trigonal Cs3Ag2InF9 in P-3m1, #164; r2SCAN; μ0M 0.043 T; spin polarization at the Fermi level -100 %
cubic Rb2NaVBr6 in Fm-3m, #225; r2SCAN+U+rVV10; μ0M 0.076 T
hexagonal MnRu3 in P63/mmc, #194; r2SCAN; μ0M 0.25 T; spin polarization at the Fermi level 4 %
cubic ScPdZn4 in F-43m, #216; r2SCAN; μ0M 0.057 T; spin polarization at the Fermi level 21 %
orthorhombic Ni13Pt3 in Amm2, #38; r2SCAN; μ0M 0.69 T; spin polarization at the Fermi level -76 %
Ba8Au2S in C2/m; r2SCAN; μ0M 0.037 T; spin polarization at the Fermi level 7 %
cubic Tl4CdPu3O12 in Im-3m, #229; r2SCAN; μ0M 0.22 T
CrCu3Au12 in P4/mmm; r2SCAN; μ0M 0.20 T; spin polarization at the Fermi level 0.0 %